Simulation summary

Sc2TiRh5B2 [P4/mbm, #127], point defect P_B, sublattice concentration 1/8; MS-B86bl (remark: doubtful: it includes the strain energy of another functional's geometry); energy of substitution: -0.08 eV
CsReCl6 [R-3, #148], (11-20)-oriented surface, 14.0 Å thick layer; HSE06; total magnetic moment per atom: 0.25 μB per atom
VPtGa [I4mm, #107], (110)-oriented surface, 9.8 Å thick layer; PBEsol; WF: 4.53 eV
La4Ge3 [I-43d, #220], neutral point defect V_La, supercell of 28 atoms, under germanium-rich conditions; SevenNet-0 (machine-learned potential); formation energy E_f: 0.53 eV
CdHgSSe [P3m1], (11-20) surface, 4.2 Å film; PET-OMat-S+D3(BJ) (machine-learned potential); E_surf: 0.33 J/m²
AlSCl, neutral point defect V_Al in a sheet, 36-atom simulation cell; r2SCAN (remark: doubtful); electron affinity (EA): 6.97 eV
Pt5Cu6Zn [Immm]; HSE06; average DOS within approximately ±0.4 eV of the Fermi level: 0.309 states/eV per atom
PtSnTa2Se8 [P3m1, #156], neutral point defect V_Ta (site 1 of 2), 36-atom simulation cell; LDA; average DOS within approximately ±0.4 eV of the Fermi level: 0.362 states/eV per atom
HfZrN2O [I4mm], neutral Zr vacancy, 25-atom cell; r2SCAN; total magnetic moment per cell: 4 Bohr magnetons; max. atomic spin moment ms: 0.608 Bohr magnetons
Sc3CP [Cmcm, #63], (110)-oriented surface, 13.3 Å thick layer; r2SCAN; E_surf: 1.75 J/m²
PNF2 [Cmc2_1, #36]; LAK; theoretical largest gap near EF: 6.447 eV; theoretical HOMO-LUMO gap: 6.447 eV
PdSe2 [Pa-3, #205], point defect Ta_Pd, sublattice concentration 1/8; PET-OMat-S (machine-learned potential); energy of substitution: -0.26 eV
Cs4CdZnPb2 [C2/m, #12], point defect Au_Cd, sublattice concentration 1/4; DD-RSH-CAM; total magnetic moment per cell: 1 Bohr magnetons; max. atomic spin moment ms: 0.107 Bohr magnetons
Ti8Ru3Pd [P4/mmm], neutral Pd vacancy, 48-atom cell, from the pure elements; r²SCAN+SOC (remark: doubtful: it includes the strain energy of another functional's geometry); formation energy E_f: 2.51 eV
MgNi2In4 [R-3m], (10-11) surface, 3.7 Å film; LDA (remark: doubtful); average DOS within approximately ±0.2 eV of the Fermi level: 0.549 states/eV per atom
RbKCd2As2 [P-3m1, #164]; CAM-B3LYP; theoretical energy band gap: 2.73 eV
Ti8Ir2Ga [C2/m, #12], (110)-oriented surface, 12.3 Å thick layer; r2SCAN; WF: 3.45 eV
M-GdTaO4; HSEsol; max. atomic spin moment ms: 6.936 Bohr magnetons
Ga9TeSe5S3 [P31m, #157], close dopant pair; B1WC (remark: doubtful: it includes the strain energy of another functional's geometry); energy of the pair relative to the two isolated defects: 0.094 eV
Hf5Fe4Zn [P4/mmm], (110) surface, 8.8 Å film; PET-OMat-S (machine-learned potential); E_surf: 1.91 J/m²
SnGe [P6_3/mmc, #194], (0001)-oriented surface, 7.1 Å thick hydrogen-passivated film; LDA; electron affinity (EA): 4.14 eV
CoMnS3 [P2_1/m, #11], (010)-oriented surface, 9.8 Å thick layer; HISS (remark: doubtful); WF: 6.19 eV
AgCu8Se6 [R-3], neutral Cu vacancy (7-fold site), 30-atom cell, from the pure elements; LDA (remark: doubtful: it includes the strain energy of another functional's geometry); formation energy E_f: 0.11 eV
Y2PdAs2 [P6_3mc, #186]; PBEsol; unit cell dimension a: 4.246 Å; unit cell dimension c: 13.55 Å; crystallographic density Dx: 6.812 g/cc; mean nearest-neighbor separation: 2.728 Å; closest atom–atom distance: 2.493 Å
Sc2Au2Zn3 [C2/m, #12], (100)-oriented surface, 8.8 Å thick layer; mBEEF (remark: doubtful: it includes the strain energy of another functional's geometry); E_surf: 1.35 J/m²
Ca4SnGeTe6 [C2/m, #12]; MACE-MPA-0 (machine-learned potential); θD^el: 234.4 K
Cu2ZrS3 [C2/m, #12], (001)-oriented surface, 6.4 Å thick layer; PBEsol; electron affinity (EA): 4.16 eV
Bi2Se3 [P2_1/m, #11]; HSE06; unit cell dimension a: 7.545 Å; b lattice parameter: 4.146 Å; unit cell dimension c: 10.38 Å; crystallographic density Dx: 6.697 g/cc; mean nearest-neighbor separation: 2.820 Å; ∠(a, c) of the conventional cell: 89.29 degrees [experiment: Bi2Se3 (R-3m): density = 7.51 g/cm³ (298 K)]
Ti3VC2N2 [C2/m, #12], (010)-oriented surface, 4.5 Å thick layer; r²SCAN+D3(BJ); E_surf: 3.68 J/m²
WMo2Ru5 [Fmm2, #42], neutral point defect Mo_W, 32-atom cell, μi = μi(pure element); PBEsol; formation energy E_f: 0.05 eV
CuH3NCl [I2_13, #199], point defect S_Cl, sublattice concentration 1/8; DSH; theoretical HOMO-LUMO gap: 0.000 eV; total magnetic moment per cell: 1 Bohr magnetons; max. atomic spin moment ms: 0.225 Bohr magnetons
RuPt [P4/mmm, #123]; r²SCAN-L; mean atomic volume: 14.7 Å³/atom